{"formula": "CH3CH2I* → CH2CH2I* + H* on ethylbenzene-precovered Ru(0001) (1.3 molecules/nm²)", "case": "1.59 nm² cell, PhEt: ethylbenzene", "xc": "harmonic transition-state theory on r²SCAN+rVV10//rev-vdW-DF2", "remark": "the same calculation in rev-vdW-DF2 missed its lab check on clean surfaces' barriers; may be too fast, as any rise to the separated fragments isn't counted; a reactant or product has no intact minimum; further bonds break past the saddle", "base-10 logarithm of the forward reaction rate constant in s⁻¹ at 200 °C": 12.1, "base-10 logarithm of the forward reaction rate constant in s⁻¹ at 300 °C": 12.2, "base-10 logarithm of the forward reaction rate constant in s⁻¹ at 400 °C": 12.4}